Computed values

[AM05] Co5Pd (P4/mmm), (110) surface, 5.4 Å film: work function Φ = 4.58 eV